formula & system & theory & remark & one third of the trace of the 95Mo hyperfine tensor A, atom with the most spin, charge state +1 [MHz] \\
\hline
an S vacancy near the interface of h-BN on monolayer MoS2 & 1.5 Å into the monolayer MoS2 from interface 2, at a site bonded to 3 Mo & HSE06+D3(BJ) & one site in one model; this method missed its lab check & -27.8 \\